Computed values

r²SCAN gives triclinic As4Ba2Fe3K2P4Ru5 (space group P1) a magnetic moment per atom of 0.10 μB/atom.

r²SCAN gives monoclinic As4ScSr3Y (space group P2_1/m) a magnetic moment per atom of 0.00 μB/atom.

r²SCAN predicts that Ba2PdMoTe4 (space group P1) has a magnetic moment per atom of 0.00 μB/atom.

r²SCAN predicts that tetragonal Ga10La2Mn (space group I4/mmm) (remark: the magnetic order is undecided) has a magnetic moment per atom of 0.21 μB/atom.

r²SCAN predicts that FeScO3 (space group Pnma) has a magnetic moment per atom of 0.00 μB/atom.

r²SCAN predicts that orthorhombic As4Ba2MoSn (space group Pnma) has a magnetic moment per atom of 0.00 μB/atom.

HSE06 predicts that Cu3GaIr4Os2Ta2S16 (space group I-42m) has a magnetic moment per atom of 0.00 μB/atom.

r²SCAN predicts that trigonal Ir2Sn5Zn3 (space group P3) has a magnetic moment per atom of 0.00 μB/atom.

r2SCAN+rVV10 gives AgAs2P (space group I-42d) a magnetic moment per atom of 0.00 μB/atom.

r²SCAN gives triclinic O2Sb (space group P-1) a magnetic moment per atom of 0.00 μB/atom.

r²SCAN predicts that trigonal Ni5P4 (space group P3m1) has a magnetic moment per atom of 0.00 μB/atom.

r2SCAN+rVV10 gives monoclinic F8TaY (space group C2/c) a magnetic moment per atom of 0.00 μB/atom.